{"formula": "RhAcTe", "sg": "P2_13", "xc": "r2SCAN", "net magnetization [Bohr magnetons per atom]": 0.0}
{"formula": "GaZnSc5", "sg": "R3m", "xc": "r2SCAN", "net magnetization [Bohr magnetons per atom]": 0.0}
{"formula": "βII-CoLi2SiO4", "xc": "r2SCAN", "net magnetization [Bohr magnetons per atom]": 0.0}
{"formula": "Mn4O7", "sg": "P-1", "xc": "r²SCAN+U", "net magnetization [Bohr magnetons per atom]": 1.3}
{"formula": "Fe2O4B warwickite", "sg": "P2_1/c", "xc": "r²SCAN+U", "net magnetization [Bohr magnetons per atom]": 0.0}
{"formula": "PtSiS", "sg": "P21/c", "xc": "r2SCAN", "net magnetization [Bohr magnetons per atom]": 0.0}
{"formula": "AgNiF5", "sg": "C2/c", "xc": "r²SCAN+U", "net magnetization [Bohr magnetons per atom]": 0.0}
{"formula": "ThCr2Si2-type KNi2Se2", "sg": "I4/mmm", "xc": "r2SCAN", "net magnetization [Bohr magnetons per atom]": 0.5}
{"formula": "VMnNi2Sb2", "sg": "R3m", "xc": "r2SCAN", "net magnetization [Bohr magnetons per atom]": 1.0}
{"formula": "Mn2LiSbO6", "sg": "R3", "xc": "r2SCAN", "net magnetization [Bohr magnetons per atom]": 0.2}
{"formula": "RuAgSrBaO5", "sg": "Pmmm", "xc": "r2SCAN", "net magnetization [Bohr magnetons per atom]": 0.0}
{"formula": "B2O3", "sg": "Cc", "xc": "r2SCAN", "net magnetization [Bohr magnetons per atom]": 0.0}
{"formula": "AgAsSe2", "sg": "Cc", "xc": "r2SCAN", "net magnetization [Bohr magnetons per atom]": 0.0}
{"formula": "CoSr4O5", "sg": "Pmmm", "xc": "r2SCAN", "net magnetization [Bohr magnetons per atom]": 0.0}
{"formula": "KInTe2", "sg": "I4/mcm", "xc": "r²SCANh", "net magnetization [Bohr magnetons per atom]": 0.0}
{"formula": "AlBa3O", "sg": "Pm-3m", "xc": "r²SCAN+rVV10", "net magnetization [Bohr magnetons per atom]": 0.1}
{"formula": "Lu2O2IF", "sg": "Cmcm", "xc": "HSEsol", "net magnetization [Bohr magnetons per atom]": 0.0}
{"formula": "ScYO3", "sg": "R-3", "xc": "PBE", "net magnetization [Bohr magnetons per atom]": 0.0}
{"formula": "CsCaSb", "sg": "P4/nmm", "xc": "PBE", "net magnetization [Bohr magnetons per atom]": 0.0}
{"formula": "Re3Ta3K2Se6", "sg": "P-6", "xc": "r²SCAN+rVV10", "net magnetization [Bohr magnetons per atom]": 0.0}
{"formula": "VMnCs2Br6", "sg": "Fm-3m", "xc": "PBE", "net magnetization [Bohr magnetons per atom]": 0.0}
{"formula": "PmCl2F", "sg": "C2/c", "xc": "r2SCAN", "remark": "4f moments left out", "net magnetization [Bohr magnetons per atom]": 0.0}
{"formula": "Au4Tl2S3", "sg": "Pmmn", "xc": "r2SCAN", "net magnetization [Bohr magnetons per atom]": 0.0}
{"formula": "Cr2MnSe3S", "sg": "Cm", "xc": "r2SCAN", "net magnetization [Bohr magnetons per atom]": 0.0}
{"formula": "L10 GaTi", "sg": "P4/mmm", "xc": "PBE", "net magnetization [Bohr magnetons per atom]": 0.0}
{"formula": "Be2CrF7", "sg": "R-3m", "xc": "r²SCAN+U", "net magnetization [Bohr magnetons per atom]": 0.0}
{"formula": "FeZnNaF6", "sg": "P-31c", "xc": "r²SCAN+U", "net magnetization [Bohr magnetons per atom]": 0.0}
{"formula": "HfCuRbS3", "sg": "Cmcm", "xc": "PBE", "net magnetization [Bohr magnetons per atom]": 0.0}
{"formula": "Th3O5S", "sg": "P-3m1", "xc": "r²SCAN+rVV10", "net magnetization [Bohr magnetons per atom]": 0.0}
{"formula": "ZnCu5O8", "sg": "I-4m2", "xc": "r2SCAN", "net magnetization [Bohr magnetons per atom]": 0.0}
{"formula": "Rh2MgB2", "sg": "C2/c", "xc": "r2SCAN", "net magnetization [Bohr magnetons per atom]": 0.0}
{"formula": "CoCuRbF6", "sg": "Cc", "xc": "r²SCAN+U", "net magnetization [Bohr magnetons per atom]": 0.0}